DFT results

Calculations on W in place of one Al atom 4.0 Å below the Al-terminated Al3Ti(110) surface with BEEF-vdW on rescaled rev-vdW-DF2 geometries (remark: the same calculation in rev-vdW-DF2 missed its lab check on pure metals) yield a substitution energy of W for Al relative to bulk W and bulk Al of 1.11 eV.

With r2SCAN meta-GGA, we obtain for a free-standing 3.98 nm thick (110) film of Ta (space group Im-3m) (17 atomic layers, 300 K, current along [1-1-1]) (remark: not checked against measurements) a ballistic conductance per unit width at E − E_F = -0.2 eV of 79.5 G₀/nm, a ballistic conductance per unit width at E − E_F = -0.1 eV of 76.8 G₀/nm, a ballistic conductance per unit width at E − E_F = +0.1 eV of 68.3 G₀/nm and a ballistic conductance per unit width at E − E_F = +0.2 eV of 65.0 G₀/nm.

Calculations on an O atom (bonded to 3 In and 1 Ga; 2.88 Å from the defect) at an O vacancy (charge 0; the missing O was bonded to 3 In and 1 Zn; nearest metals In at 1.8 Å, In at 2.0 Å, Zn at 2.1 Å, In at 2.6 Å and Ga at 3.3 Å) in amorphous 2:1:1 indium-gallium-zinc oxide with r2SCAN meta-GGA (remark: such values missed their lab check; a learned potential made the glass) yield a C_Q(¹⁷O) of 3.65 MHz and an EFG tensor asymmetry of 0.34.

With r2SCAN meta-GGA, we obtain for an O atom (bonded to 2 In, 1 Ga and 1 Zn; to 1 In, 1 Ga and 1 Zn without the defect; 2.44 Å from the defect) at interstitial H (charge -1; as H on metal; nearest metals In at 1.8 Å, Zn at 1.9 Å, Zn at 2.1 Å, Zn at 2.3 Å and In at 3.2 Å) in amorphous InGaZnO4 generated with a cooling rate of 3 K/ps (remark: such values missed their lab check; a learned potential made the glass; usually not the lowest form at this charge; includes a lasting rearrangement of the glass) a C_Q(¹⁷O) of 3.97 MHz and an EFG tensor asymmetry of 0.85.